We ran r2SCAN meta-GGA on K on Al's site in wurtzite AlN in P63mc (in its lowest form at each charge) (remark: not checked against measurements) and found that its relaxation volume of the defect with charge -2, electron chemical potential at the VBM is 17.2 Å3, its relaxation volume in charge state -2 with the Fermi level at the conduction band minimum is 3.7 Å3, its change in formation energy per unit tensile biaxial strain in the (001) plane for charge state -2 with the Fermi level at the valence band maximum is -577 meV/% and its strain sensitivity of the charged-state formation energy at the VBM, q = -2, uniaxial tensile stress along [100], signed per unit tensile strain is -206 meV/%.
When C adlayer on the Si-terminated TaSi2(10-12) surface (1.53 nm² surface supercell) is calculated with r2SCAN+rVV10//rev-vdW-DF2 (remark: not checked against measurements; the surface itself rearranges; lies above a mixture of thinner and denser layers in rev-vdW-DF2), the average formation energy per adsorbate at a coverage of 7.9 nm⁻², relative to gas-phase CH4 and H2 is 2.29 eV and the average formation energy per adsorbate at a coverage of 9.8 nm⁻², relative to gas-phase CH4 and H2 is 2.30 eV.
When Co on Al's site in alpha-Al2O3 in R-3c (in its lowest form at each charge) is calculated with HSE06 hybrid DFT (remark: the supercell may bias an open shell's anisotropy; not checked against measurements), the ΔE_f (q = -1, E_F = E_VBM) at a hydrostatic volume change ΔV/V_0 = -1.5% is 140 meV, the ΔE_f (q = -1, E_F = E_VBM) at a hydrostatic volume change ΔV/V_0 = +1.5% is -138 meV, the ΔE_form (-2% biaxial strain, (001) plane, q = -1, E_F at VBM) is 256 meV, the ΔE_form (+2% biaxial strain, (001) plane, q = -1, E_F at VBM) is -480 meV, the change in defect formation energy at -1% strain under uniaxial stress along [100], charge state -1, Fermi level at the VBM is 43 meV and the change in defect formation energy at +1% strain under uniaxial stress along [100], charge state -1, Fermi level at the VBM is -86 meV.
We ran rev-vdW-DF2 on the reaction H2O* + Cl* → HCl* + OH* on Al-terminated Al3Ti(110) (remark: this method missed its lab check; a lower minimum lies just before the saddle) and found that its activation energy E_a (reference: reactants adsorbed separately) is 0.52 eV.
We ran r2SCAN-D4//ωB97X-D3(BJ) on the product complex of the gas-phase silylation Rh(CH2CHCH2)(CO)2 + SiH4 → Rh(SiH3)(CO)2 + CH3CHCH2 (singlet) (remark: not checked against measurements) and found that its H − H(separated reactants) at 298 K is -45.6 kJ mol⁻¹.
When the transformation of CH3C(O)OOH plus GeH(GeH3)2(SiH3) into CH3COOH plus GeH(GeH3)2(OSiH3) under aqueous conditions (non-ionized species at 1 mol·L⁻¹ in pure water, solvent not modeled explicitly) is calculated with LC-ωPBE-D3(BJ)/SMD//B3LYP-D4 (remark: checked against only a few measurements), the reaction Gibbs energy Δ_rG at 25 °C is -412.1 kJ mol⁻¹.
We ran rev-vdW-DF2 on CO adsorbed on the clean NiAl(110) surface (undissociated, 1.08 molecules/nm²) (remark: the same calculation in r2SCAN+rVV10 missed its lab check) and found that its E_ad (negative values indicate attraction to the surface) is -1.28 eV.
When an interstitial Ti atom in monoclinic hafnia in P2_1/c (total magnetic moment 0 μB for q = +2 and 1 μB for q = +1) is calculated with HISS (remark: the spin is unsure; a lower electronic state was found; such values missed their lab check), the full width at half maximum of the emission band at 0 K for electron capture at charge +2 is 0.51 eV.
When an O vacancy (charge 0; 3.3 Å into the amorphous SiO2 from the interface; nearest its centre are Si at 1.3 Å, Si at 1.4 Å and O at 2.3 Å) in a stack of o-phase Hf0.5Zr0.5O2(100) on an amorphous SiO2 layer is calculated with PBEsol on HSE06 geometries (remark: atoms' shifts narrowly missed their lab check; one small model of the interface; the alloy is an ordered stand-in), the defect-induced Si 2p BE shift in the initial-state approximation (one atom, 3.7 Å from the defect center) is 0.04 eV, the defect-induced Si 2p BE shift in the initial-state approximation (one atom, 3.8 Å from the defect center) is -0.06 eV and the defect-induced O 1s BE shift in the initial-state approximation (one atom, 3.8 Å from the defect center) is -0.07 eV.
When Pca2₁ HfO2 with 6.25% In on cation sites, compensated by vacancies on 1.56% of O sites (σ = 0, Hf30In2O63 SQS (one configuration), homogeneous P reversal through P4_2/nmc) is calculated with r2SCAN+rVV10, the V/N_cation at the transition state is 33.20 Å3 and the calculated energy gap (at the transition state) is 4.09 eV.
When the reaction MoF5* + BH2* → MoF4* + BH2F* on Mo(110) precovered with 23.2 B per nm² (1.12 nm² cell) is calculated with harmonic transition-state theory on optB88-vdW//rev-vdW-DF2 (remark: the same calculation in rev-vdW-DF2 missed its lab check on clean surfaces' barriers; an adsorbed state may be short-lived; a ligand has nearly left the adsorbed molecule; a bond is so stretched that an adsorbate may be little more than its pieces; the barrier may be too low, as DFT didn't follow the whole path; only an estimate, as no saddle converged; further bonds break past the saddle), the common logarithm of the rate constant of the back reaction in s⁻¹ per site, at 300 °C and unit coverages is -5.4.
We ran r2SCAN meta-GGA on Ge substituting for Ta at the unstable stacking fault for 1/2[1-11] slip on (110) in tantalum metal in Im-3m (remark: not checked against measurements) and found that its ΔE_seg (site adjacent to the fault plane, nearest position, negative = segregation favored) is -0.315 eV and its change in fault energy per 1% of sites, estimated for a dilute random solid solution is -6.4 mJ/m².
We ran r2SCAN meta-GGA on an O atom (bonded to 3 In; 2.97 Å from the defect) at an O vacancy (charge +2; the missing O was bonded to 2 In, 1 Ga and 1 Zn; nearest metals Zn at 2.1 Å, In at 2.5 Å, In at 2.5 Å, Ga at 2.7 Å and In at 3.5 Å) in amorphous InGaZnO_x (In/Ga/Zn molar ratio 3/1/1) (remark: such values missed their lab check; a learned potential made the glass; includes a lasting rearrangement of the glass) and found that its C_Q (e²qQ/h) of ¹⁷O is 4.86 MHz and its asymmetry parameter η of the electric field gradient tensor is 0.43.
We ran LAK on r2SCAN geometries on a Zn atom (bonded to 5 O; to 4 O without the defect; 3.09 Å from the defect) at interstitial H (charge -1; as a hydroxyl; nearest metals Ga at 2.5 Å, Ga at 2.5 Å, Ga at 2.8 Å, Ga at 2.9 Å and In at 3.0 Å) in amorphous InGaZnO4 (remark: such values missed their lab check; a learned potential made the glass; metals trap two of the electrons, and in HSE06 such forms are almost never as stable as charge +1; includes a lasting rearrangement of the glass) and found that its ⁶⁷Zn quadrupolar coupling constant C_Q is 16.9 MHz.
When W on Ge's site in zinc-blende GeSi in F-43m (ordered model, neutral, 2 unpaired electrons) is calculated with r2SCAN + T-matrix and Boltzmann transport (remark: this method missed its lab check; leaves out scattering by the defect's spin or reorientation; the real, disordered material conducts heat much less well), the defect concentration for a 10% reduction in lattice thermal conductivity at 300 K is 1.6e+18 per cm³ and the defect concentration for a 50% reduction in lattice thermal conductivity at 300 K is 3.1e+19 per cm³.
We ran RPBE + Boltzmann transport with electron-phonon scattering on sudburyite (palladium antimonide) (remark: the same calculation in r2SCAN missed its lab check on Hall coefficients for a constant mean free path) and found that its 295 K ordinary Hall coeff. (low field, B along a, − for electrons, + for holes) is -1.25 ×10⁻¹⁰ m³/C, its low-field ordinary Hall coeff. (295 K, B ∥ c, n-type negative) is -1.89 ×10⁻¹⁰ m³/C, its orientationally averaged weak-field ordinary Hall coefficient at 295 K is -1.46 ×10⁻¹⁰ m³/C and its μ_Hall (295 K, e-ph scattering only, from direction-averaged quantities) is 9.1 cm2/V·s.
We ran PBEsol ΔSCF on r2SCAN+rVV10 geometries on a surface Cu atom (bonded to 9 Cu, and to Br of the adsorbate; level with the adsorbate-free surface's top heavy atom; one of 3 alike) beside reacted BrF3 (split into Br (on Cu) and 3 × F (on Cu)) on bare Cu(111) (coverage 1.14 per nm²) (remark: its lab check passed, but had no case like this; other products may be lower) and found that its BE(Cu 2p3/2) relative to the Fermi edge with single-line experimental calibration is 932.64 eV and its XPS chemical shift of Cu 2p3/2 from the substrate component is -0.17 eV.
When the aqueous conversion of [Ru(C3H3O4)(H2O)4]²⁺ (octahedral, doublet, ligand bound by 2 carboxyl O, protonated at carboxyl O) to [Ru(C3H3O4)(H2O)5]²⁺ (octahedral, doublet, ligand bound by 1 carboxyl O, protonated at carboxyl O) (balanced by liquid water; ligand, in any protonation state: malonate) is calculated with PBE0-D3(BJ)/SMD//B3LYP-D4 with no outer waters (remark: not checked against measurements), the standard Gibbs energy change (ΔG°, 25 °C) is 1.4 kJ mol⁻¹.
We ran r2SCAN on r2SCAN+rVV10 geometries on reacted atomic H (turned into CH4 (with CH3 from the slab, with no bond to the surface)) on amorphous SiO2 surface with Si-CH3 species at an areal density of 4.1 nm⁻² (adsorbed at an areal density of 0.69/nm²) (remark: one small patch, and a learned potential made the glass; other products may be lower) and found that its E_vac(with adsorbate) − E_vac(without adsorbate) is 0.11 eV.
We ran HSE06 hybrid DFT on Sb at the N position in β-silicon nitride (charge -3, spin 1/2, on the N site with 3 Si at a mean 1.74 Å, about C1 symmetry, nucleus: Si with 2 N at 1.78 to 1.79 Å, 1 Sb at 2.39 Å and 1 Si at 2.40 Å, 2.39 Å from the atom with the most spin) (remark: this charge is never the stable one; the isotropic part lacks core polarization) and found that its ²⁹Si isotropic hf coupling (A_xx + A_yy + A_zz)/3 is -109 MHz and its axial component b of the ²⁹Si hyperfine tensor (A∥ = a + 2b) is -7.37 MHz.
When the aqueous conversion of [Ag(H2O)5]⁺ (trigonal bipyramidal, singlet) to [Ag(H2O)3]⁺ (trigonal planar, singlet) (balanced by liquid water) is calculated with PBE0-D3(BJ)/SMD//B3LYP-D4 with no outer waters (remark: not checked against measurements; a structure keeps a stray imaginary mode), the standard Gibbs energy change (ΔG°, 25 °C) is -7.2 kJ mol⁻¹.
When an O atom (bonded to 2 Ga and 2 Zn; 2.92 Å from the defect) at interstitial H (charge +1; as a hydroxyl; nearest metals Ga at 2.3 Å, Zn at 2.5 Å, Ga at 2.5 Å, Ga at 2.5 Å and Zn at 2.8 Å) in amorphous InGaZnO_x (In/Ga/Zn molar ratio 1/4/1) is calculated with r2SCAN meta-GGA (remark: not checked against measurements; a learned potential made the glass; without the cell's charged background, about 0.2 eV higher per unit of positive charge; with the core hole its sign may differ), the O 1s binding energy shift in the initial-state approximation, relative to the O mean in the pristine film is 0.66 eV and the initial-state oxygen 1s core-electron binding energy minus that of the same atom without the defect is 0.11 eV.
When the reaction HfBr* + F* + HBr(g) → HfBr2* + HF(g) at a top Hf atom (originally bonded to already come out onto the surface, 6.3 Å from its site, and has 6 F) on surface-fluorinated monoclinic HfO2(-111) (F coverage: 18.3 atoms/nm²) (for a reconstructed variant of the surface, lateral cell area 1.31 nm²) is calculated with HSE06-D3(BJ)//r2SCAN+rVV10 (remark: not checked against measurements; the surface has many rebuilt forms, and lower ones may exist; the surface is metastable, as it has a lower form), the ΔE of ligand uptake is 0.12 eV.
We ran GGA-PBEsol on lanthanum and tantalum co-doped tetragonal-phase ZrO2 (P42/nmc), at 6.25% and 6.25% of cation sites, respectively (epitaxial constraint: polar phase (001), biaxial strain -2%, orientation of lowest energy for this phase, 1 SQS, Zr28La2Ta2O64) (remark: the same calculation in r2SCAN+rVV10 missed its lab check) and found that its mean strain-clamped static permittivity, electronic plus ionic is 49.1, its static ε_zz at fixed strain (z along both the film normal and the fourfold axis) is 25.2, its lowest principal static dielectric constant at constant strain is 24.9, its median principal value of the static relative permittivity tensor, constant strain is 52.0 and its largest principal static relative permittivity ε^S is 70.5.